Calculations on Re₂B (P6₃/mmc) with r2SCAN+rVV10 yield a ρ of 17.83 g cm⁻³, a signed distance to the hull of all other phases (positive above) of 50 meV/atom, a cohesive energy of the solid of 7.51 eV per atom and a DOS at the Fermi level of 0.52 per eV per atom.
With HSE06, we obtain for As₂Te₂Se (P2₁/c) a calculated min. direct gap of 1.04 eV.
Calculations on La₂O₂(O₂) (P1̄) with r2SCAN+rVV10 yield a min. optical phonon freq. of 87 1/cm, a highest zone-centre phonon wavenumber with the longitudinal-optical (LO) correction of 932 1/cm, a total bandwidth of hyperbolic dispersion of 209 1/cm and a frequency of the softest polar mode of 87 1/cm.
Calculations on L12 PtAu₃ (Pm3̄m) with r2SCAN yield a ρ of 19.30 g cm⁻³, a signed distance to the hull of all other phases (positive above) of 31 meV/atom, a cohesive energy of the solid of 3.96 eV per atom and a DOS at the Fermi level of 0.40 per eV per atom.
Calculations on ordered Ga₁.₅Al₀.₅O₃ (P1̄) with r2SCAN yield a ρ of 5.41 g cm⁻³, a signed distance to the hull of all other phases (positive above) of 6 meV/atom and a cohesive energy of the solid of 5.27 eV per atom.
Calculations on CaGe₂B₆ (R3m) with r2SCAN yield a ρ of 3.44 g cm⁻³ and a cohesive energy of the solid of 5.37 eV per atom.
Calculations on Zn4Sb7AsO16 (Pm) with Meep, on r2SCAN+rVV10 with the gap of HSE06 yield an extinction ratio of the wire-grid polariser at a wavelength of 193 nm of 33.0 dB and a transmission of the wire grid at 193 nm of 29 %.
With r2SCAN, we obtain for Li9O4 (P-31m) a volume per atom of 8.5 Å3/atom.
Experiment gives Cs2Cd3Te4 (phase not stated) a density of 5.54 g/cm³. With r2SCAN+rVV10, we obtain for Cs₂Cd₃Te₄ (Ibam) a ρ of 5.40 g cm⁻³, a signed distance to the hull of all other phases (positive above) of -34 meV/atom and a cohesive energy of the solid of 2.59 eV per atom.
Experiment gives SnO2 (P42/mnm) a band gap of 3.5 eV (rutile). With G0W0 with spin-orbit coupling, we obtain for rutile SnO₂ (P4₂/mnm) a calculated bandgap energy of 3.31 eV.
Calculations on HfBeSi (P6₃/mmc) with PBEsol yield a K_0 of 154 GPa.
With Boltzmann equation in PET-MAD, on a structure that the potential relaxed and DFT didn't, we obtain for TlCuO (I-4) (temperature: 300) an avg. phonon linewidth/frequency (300 K, BTE, ML potential) of 10.14 %.
Calculations on Be₈BAsSe₂S₆ (P3m1) with DD-RSH-CAM with spin-orbit coupling yield a calculated bandgap energy of 2.77 eV.
With Boltzmann equation in PET-MAD, on a structure that the potential relaxed and DFT didn't, we obtain for CaBi2Te4 (R-3m) (temperature: 300) a coherence fraction κ_C/κ_L at 300 K (MLIP, BTE) of 6.63 %, a MLIP-BTE ratio of four-phonon to total scattering for heat-conducting modes at T = 300 K of 8.2 %, a MLIP-BTE mean free path Λ_50 at 50% thermal conductivity accumulation at 300 K of 26.7 nm, a lattice contribution to the a-axis thermal conductivity at 300 K (MLFF + BTE) of 2.45 W m⁻¹ K⁻¹, a MLIP-BTE κ_l ∥ b at 300 K of 2.45 W m⁻¹ K⁻¹ and a phonon thermal conductivity along the c axis at 300 K from the BTE with an ML potential of 0.63 W m⁻¹ K⁻¹.
With r2SCAN+rVV10, we obtain for LuCuCdZnTe₄ (R3m) a K_0 of 51 GPa.
In experiments on ZnO (wurtzite, P63mc), the thermal conductivity is 60 W/(m K) (300 K). Calculations on ZnO (F4̄3m) (temperature: 300, grain: 20) with Boltzmann equation in PET-MAD, on a structure that the potential relaxed and DFT didn't yield a direction-averaged lattice thermal conductivity at 300 K from the phonon BTE with a machine-learning interatomic potential of 65.47 W m⁻¹ K⁻¹, a phonon thermal conductivity in the direction of highest conductivity at 300 K from Boltzmann transport calculations with an ML potential of 65.47 W m⁻¹ K⁻¹, a MLIP-BTE phonon thermal conductivity at 300 K, minimised over all directions of 65.47 W m⁻¹ K⁻¹, a MLIP-based Boltzmann-transport lattice thermal conductivity anisotropy (highest/lowest direction) at 300 K of 1.00, an average lattice thermal conductivity without isotope scattering at 300 K from the Boltzmann transport equation with a machine-learned interatomic potential of 73.80 W m⁻¹ K⁻¹ and an avg. phonon linewidth/frequency (300 K, BTE, ML potential) of 0.63 %.
With r2SCAN+rVV10, we obtain for Sb₂S₅ (Ama2) a K_0 of 13 GPa.
With r2SCAN, we obtain for Li2V3Se4 (P-3m1) a formation enthalpy of -1.13 eV per atom.
Calculations on ErTaRu2 (Fm-3m) with HSE06 (remark: 4f levels left out) yield a calculated bandgap energy of 0.00 eV.
With r2SCAN+U, we obtain for LuCu₆Ta₇O₂₂ (P2/c) a shear modulus of 40 GPa and a Young modulus of 114 GPa.
With r2SCAN, we obtain for Sr2Se7O16 (P1) a shear modulus of 10 GPa and a Young modulus of 24 GPa.
Calculations on HfSnO₄ (Cmmm) with DD-r2SCANH with spin-orbit coupling yield a calculated bandgap energy of 5.21 eV.
Calculations on MnAg3 (Pm-3m) with r2SCAN, from the Fermi surface yield a ⟨ω_p⟩ of 6.37 eV.
With r2SCAN, we obtain for Sr₂Th₅V₈O₃₂ (P4̄) a volume per atom of 13.3 Å3/atom.
Calculations on CdBr (P63/mmc) (temperature: 600, bands: hse06, carriers: holes, doping: 19) with r2SCAN's bands fitted to HSE06's (with spin-orbit coupling) yield an energy gap E_g of the band structure used, at the HSE06+SOC level of 2.30 eV.
Calculations on In2GaAlP4 (I-42m) (carriers: electrons) with PBEsol, with HSE06's band energies yield an electron mobility along the highest-mobility axis (full matrix elements) of 1500 cm2/V·s, an electron mobility perpendicular to the c axis in a tetragonal, trigonal or hexagonal crystal of 1500 cm2/V·s, an electron mobility along [001] (tetragonal) or [0001] (trigonal or hexagonal) of 960 cm2/V·s, a product of the electron mobility and the 3/2 power of the relative DOS effective mass of 120 cm2/V·s, an electron momentum relaxation time of 150 fs and a thermopower magnitude at an electron density of 10¹⁸ cm⁻³ from the same model of 250 μV K⁻¹.
Calculations on ZnSnAsP (I2₁2₁2₁) with r2SCAN yield a formation enthalpy of -0.26 eV per atom.
With r2SCAN, we obtain for YRhPdSb (P4/nmm) a volume per atom of 18.9 Å3/atom.
With linear response in PBEsol, with spin-orbit coupling, we obtain for OsSb₃ (Im3̄) a λ with SOC of 0.99.
With r2SCAN, we obtain for HgTaO₃ (I4₁22) a K_0 of 129 GPa.
Calculations on BeSnP₂ (P4̄m2) with r2SCAN yield a ρ of 3.93 g cm⁻³, a signed distance to the hull of all other phases (positive above) of 18 meV/atom and a cohesive energy of the solid of 3.74 eV per atom.
With r2SCAN, we obtain for GeMoO4 (C2/m) a magnetization M of 0.00 μB/atom.